According to r2SCAN+rVV10, Ca2GeSe3 (space group Immm) has a hole mass (along b) of 0.15 m_e, a hole mass (along a) of 2.9 m_e and a hole mass (along c) of 4.3 m_e.

At the r2SCAN+rVV10 level, triclinic Cl₈Ge₂LaRb (space group P1̄) shows a hole mass (at 9° from [1−10]) of 1.9 m_e, a hole mass (at 6° from c) of 4.6 m_e and a hole mass (at 15° from [110]) of 9.6 m_e.

At the r2SCAN+rVV10 level, monoclinic CdS₄Sb₂ (space group C2/m) shows a hole mass (along c) of 0.57 m_e, a hole mass (along b) of 1.7 m_e and a hole mass (normal to the bc plane) of 4.3 m_e.

At the DFT (r2SCAN) level, monoclinic barium phosphide (Ba₃P₁₄) (space group P2₁/c) shows a hole mass (at 10° from the normal to the bc plane) of 1.4 m_e, a hole mass (at 10° from c) of 2.4 m_e and a hole mass (along b) of 4.3 m_e.

At the r2SCAN+rVV10 level, orthorhombic potassium tin arsenide (K₂SnAs₂) (space group Ibam) shows a hole mass (along c) of 0.81 m_e, a hole mass (along b) of 2.4 m_e and a hole mass (along a) of 12 m_e.

According to r2SCAN+U, rhombohedral lead cerium iron oxide (Pb₂CeFeO₆) (space group R3) has a hole mass (in the ab plane) of 3.3 m_e.

According to r2SCAN+rVV10, monoclinic C₁₅H₂₀BrNO₃ (space group P2₁) has a hole mass (along b) of 4.5 m_e and a hole mass (at 13° from [101]) of 25 m_e.

At the DFT (r2SCAN) level, monoclinic copper hafnium fluoride (CuHf₂F₁₁) (space group C2/c) shows a hole mass (along a) of 2.3 m_e and a hole mass (along b) of 5.7 m_e.

According to r2SCAN+U, monoclinic strontium cobalt iron oxide (Sr₆Co₃FeO₁₂) (space group C2) has a hole mass (along b) of 3.1 m_e, a hole mass (along a) of 4.0 m_e and a hole mass (normal to the ab plane) of 46 m_e.

At the DFT (r2SCAN) level, Li2CdP4O12 (space group Pnma) shows a hole mass (along a) of 7.3 m_e, a hole mass (along c) of 12 m_e and a hole mass (along b) of 14 m_e.

At the DFT (r2SCAN) level, tetragonal sodium gallium aluminum sulfide (Na₂GaAlS₄) (space group I4̄) shows a hole mass (in the ab plane) of 1.5 m_e and a hole mass (along c) of 0.64 m_e.

At the r2SCAN+rVV10 level, monoclinic C₅H₇FO₄ (space group P2₁/c) shows a hole mass (along b) of 15 m_e and a hole mass (at 4° from a) of 18 m_e.